Simulation summary

| Compound | Space group | System | Method | Remark | Result |
|---|---|---|---|---|---|
| hexagonal lanthana | P-3m1 | nitrogen substitutional on oxygen (N(O)), net spin 1 μB at charge +6 and 0 μB at charge +5, in a metastable form at charge +5 | HSE06 | it has rearranged away from the named sites; one charge is never the lowest (negative U); an unsure charge correction; the host also self-traps holes; from an extrapolated curve; such barriers missed their lab check, and real ones can be far lower | activation barrier for capture of a hole at charge +5, Marcus model 0.14 eV |
| GaAs | F-43m | ordered alloy with N on 1 of 8 As sites, neutral Ga8As7N cell of symmetry F-43m | r2SCAN | good to about 1 Å³ | volume change per N atom relative to the pure host -26.0 Å3 |
| hydroxylated β-Ga2O3(010), with 5.8 terminal OH and 5.8 bridging OH per nm² | - | reaction O-H* + ZrCp(NMe2)3 → O-Zr(C5H5)(NMe2)2* + HNMe2 (first ligand exchange), 1.37 nm² cell | HSE06-D3(BJ)//r²SCAN+rVV10 | r2SCAN+rVV10 missed its lab check on barriers; a barrierless path may exist; a lower path may exist; the path ends above the lowest product, and the step's own rise may be far lower | maximum uphill energy along the full pathway through desorption, from any state to any later one 0.27 eV |
| aqueous cleavage of the Zn-O bond of Zn(OH)(H2O)2-OZn(OH)(H2O)2 (a cluster model of an oxide of In, Ga, Zn or Sn, such as IGZO or ITO) by HF2⁻ with NH4⁺ | - | 3 further explicit waters, etchant at 1 mol/L, its parts already together, a path on which the metal first binds the new group | ωB97M-V/C-PCM//B3LYP-D4 | this method missed its lab check; the metal has fewer neighbors than in many solids, so may react far more easily than its film; the metal may hold too few waters; ωB97M-V's barriers on metals are below measured ones; forms with a further bridge, which can be much lower, were left out | Gibbs free energy of activation ΔG‡ at 25 °C for the greatest climb from the reactants or any previously reached minimum (whether or not on the path) 62.5 kJ/mol; log10 of the Eyring rate constant per bond (s⁻¹) at 25 °C and 1 M preassociated etchant 1.8 |